{"compound": "TaSi2", "system": "(001) film, about 9 Å thick, with Hf for the outermost Ta", "method": "revPBE", "WF [eV]": 3.54}
{"compound": "orthorhombic TaNbN₂ (tantalum niobium nitride)", "space_group": "#44", "system": "(100) slab, slab thickness = 5.9 Å", "method": "r2SCAN meta-GGA", "WF [eV]": 4.32}
{"compound": "rutile-type ruthenium dioxide(001)", "system": "slab thickness = 7.7 Å", "method": "optB88-vdW", "WF [eV]": 4.71, "measured": "RuO2 (P42/mnm): work function 4.9 eV"}
{"compound": "tetragonal indium monotelluride(101)", "space_group": "#140", "system": "slab thickness = 10.8 Å", "method": "r2SCAN meta-GGA", "WF [eV]": 4.24}